Compound & Space group & Method & Average volume per atom [Å^3/atom] \\
\hline
Zr2IrRu3 & R-3m & PET-OMAD-S (machine-learned potential) & 16.1 \\
Ag2MgS2 & P21/c, monoclinic & PET-OMAD-S (machine-learned potential) & 19.1 \\